First-principles data

transition-state theory on optB88-vdW//r2SCAN+rVV10 run on bare (111) face of copper, TaCl5 adsorbed on a full inhibitor layer of aniline (bound by aniline → C6H6N* + ½ H2; 5.4 per nm²), less one molecule per cell,, 1.48 nm² cell, gas at 10 Pa (remark: not checked against measurements; with estimated vibrations) finished: common logarithm of the fraction of sites occupied by the intact molecule at equilibrium at 400 °C, disregarding reactions = -9.1
harmonic transition-state theory on r2SCAN+rVV10//rev-vdW-DF2 run on reaction cyclo[CH(Si)CHCHCHCH]* → (Cp)* + Si* on Si-terminated PtSi(011) (axes b < a < c) (remark: the same calculation in rev-vdW-DF2 missed its lab check on barriers) finished: log10 of the forward rate constant in s⁻¹ at 200 °C = 5.3, log10 of the forward rate constant in s⁻¹ at 300 °C = 6.9, log10 of the forward rate constant in s⁻¹ at 400 °C = 8.0, common logarithm of the rate constant of the back reaction in s⁻¹ per site, at 300 °C and unit coverages = 7.7
r2SCAN+rVV10 run on rearranged form of bare β-Si3N4(0001), after replacing 2 N by 3 O at 1.3 places per nm², 1.50 nm² cell (remark: a rebuilt layer, which a real surface needn't reach) finished: VBM of the upper half of the slab vs. vacuum = -6.54 eV, CBM of the slab's upper half vs. vacuum = -3.26 eV
r2SCAN+rVV10 run on freestanding (011)-oriented monoclinic HfO₂ (P21/c) thin film with a thickness of 8 cation layers, with 1 H2O taken up on each face per 37 Å² cell (remark: this method missed its lab check) finished: surface formation energy (mean of both faces, relative to the crystal and free H2O at 0 K) = 0.93 J m⁻², adsorption energy per H₂O relative to the bare film (negative if favorable) = -2.460 eV
r2SCAN run on amorphous In-Ga-Zn oxide (In:Ga:Zn = 2:2:1), In atom (bonded to 6 O; to 5 O without the defect; 3.30 Å from the defect) at interstitial H (charge -1; as H on metal; nearest metals Zn at 1.9 Å, In at 1.9 Å, In at 2.1 Å, In at 3.2 Å and In at 3.3 Å) (remark: such values missed their lab check, which had only other elements; a learned potential made the glass; usually not the lowest form at this charge) finished: C_Q(¹¹⁵In) = -159 MHz, EFG tensor asymmetry = 0.36
PBE0-D3(BJ) run on gas-phase reaction Hf(CF3)(NMe2)3 → Hf(CF3)(NMe2)2 + NMe2 (remark: not checked against measurements; a species has a lower, rearranged form) finished: bond dissociation enthalpy at 298 K = 402.0 kJ mol⁻¹, molar reaction entropy Δ_rS_m at 298 K and 1 bar = 207 J/(mol K)
r2SCAN-D4//ωB97X-D3(BJ) run on gas-phase dissociative electron attachment e⁻ + Ta(NtBu)(NEt2)2 → Ta(NtBu)(NEt2)⁻ + NEt2 (remark: not checked against measurements) finished: 0 K thermochemical limit for the reaction = 3.28 eV
HSE06-D3(BJ)//r2SCAN+rVV10 with a ωB97M-V cluster correction run on (2×1)-reconstructed Si(100) surface with each dimer atom capped by a single H, etch step (*O)(*Si)(*SiH)SiF + HF(g) + H2O(g) → (*O)(*SiH)SiF2 + *SiH + H2O(g) (HF breaking the Si-Si back bond, with H2O as the proton's relay; O inserted in one of its back bonds), 1.18 nm² cell (remark: r2SCAN+rVV10 missed its lab check on barriers; a higher saddle may lie on the way; the saddle covers only a later part of the step) finished: barrier height ΔE‡ above the adsorbed pre-reaction complex = 1.06 eV, energy of the transition state with respect to the infinitely separated reactants = 0.25 eV
rev-vdW-DF2 run on C* on Al/Ni-terminated NiAl(110), 1.4 C atoms/nm², most stable site (remark: this method missed its lab check on pure metals) finished: C adsorption energy relative to gas-phase CH₄ − 2 H₂ (negative = exothermic) = 2.04 eV
r2SCAN run on monoclinic Ga₂O₃, Mo substitutional on Ga, in its lowest form at each charge (remark: the supercell may bias an open shell's anisotropy; not checked against measurements) finished: strain derivative of the defect formation energy, dE_f/dε, for biaxial tension in the (001) plane, q = +1, E_F at the VBM = -76 meV/%, formation energy change per unit tensile strain under [100] uniaxial stress, q = +1, E_F at the valence band maximum = -2 meV/%
DD-PBE0 on r2SCAN geometries run on amorphous Al₂O₃ with one added Sb atom, charge +3, Fermi level at mid-gap, mean over cells' lowest sites (remark: not checked against measurements; a learned potential made the glass) finished: solution energy relative to a free Sb atom = -0.05 eV
r2SCAN+rVV10 run on polar Pca2₁ orthorhombic Hf₀.₅Zr₀.₅O₂, (001) film at +3% biaxial strain, one quasi-random Hf16Zr16O64 cell finished: mean Hf charge state from Bader partitioning, positive for electron loss = 2.74 e, mean Zr charge state from Bader partitioning, positive for electron loss = 2.69 e, mean O charge state from Bader partitioning, positive for electron loss = -1.36 e
harmonic transition-state theory on rev-vdW-DF2 run on bond scission of adsorbed NH₂ that gives NH* and H* on molybdenum (111) (remark: this method missed its lab check on barriers) finished: log10 of the forward rate constant in s⁻¹ at 200 °C = 4.3, log10 of the forward rate constant in s⁻¹ at 300 °C = 5.8, log10 of the forward rate constant in s⁻¹ at 400 °C = 6.8, common logarithm of the rate constant of the back reaction in s⁻¹ per site, at 300 °C and unit coverages = 2.2
r2SCAN run on InGaZnO₄ with an amorphous structure, In atom (bonded to 6 O; 3.88 Å from the defect) at interstitial H (charge +1; as a hydroxyl; nearest metals Zn at 2.3 Å, In at 2.5 Å, Zn at 2.6 Å, Ga at 2.6 Å and Zn at 2.8 Å) (remark: such values missed their lab check, which had only other elements; a learned potential made the glass) finished: C_Q(¹¹⁵In) = -181 MHz, EFG tensor asymmetry = 0.62
RPBE ΔSCF on r2SCAN+rVV10 geometries run on clean RuAl(110) slab, C atom (bonded to H and 2 C, and to Ru of the surface; one of 4 alike) of intact adsorbed benzotriazole, coverage 1.00 per nm² (remark: its lab check passed, but had no case like this) finished: binding energy E_b of the carbon 1s level with respect to the Fermi energy after calibration to one experimental line = 284.42 eV
HSE06 on r2SCAN+rVV10 geometries run on 2H-MoS2 (P63/mmc) with Ta on 12.5% of the Mo sites (2.3×10²¹ cm⁻³), bulk layered crystal, periodic array of neutral dopants, at the undoped r2SCAN+rVV10 lattice, no spin-orbit coupling (remark: not checked against measurements) finished: depth of the Fermi level below the VBM (pristine host, same hole density, compensating jellium) = 0.745 eV